{"compound": "Cu2HgSnSeS3(001) surface", "space_group": "Cm", "system": "terminated by half a plane of Cu, with 2 S beneath and, on the other side, terminated by half a plane of Cu, with SeS beneath", "method": "DFT-r2SCAN", "mean surface energy γ [J/m2]": 0.32, "mean direction-averaged surface stress (tensile positive) [N/m]": -0.1}